First-principles data

compound, symmetry, case, lab value, functional, remark, static dielectric constant ε_0
RbAgC2, "P4_2/mmc, #131", -, -, DFT (PBEsol), -, 6.6
delta-VPO5, -, -1% uniaxial strain along [001], -, DFT (PBEsol), -, 11.3
Y2O3, "Pbca, #61", on the lattice of In2O3, Y2O3 (Ia-3): static permittivity 15 (gate dielectric), DFT (PBEsol), -, 14.9
MgBeSi2P4, "I-4, #82", -, -, DFT (PBEsol), doubtful, 11.4
Na2InAlSe4, I-4, -, -, DFT (PBEsol), -, 8.6
RbMgLiTe2, "I-4m2, #119", -, -, DFT (PBEsol), -, 10.1
InF3, "R-3c, #167", +1.5% biaxial strain in the (0001) plane, -, DFT (PBEsol), -, 6.2
RbAlPH, "P6_3mc, #186", -, -, DFT (PBEsol), -, 8.6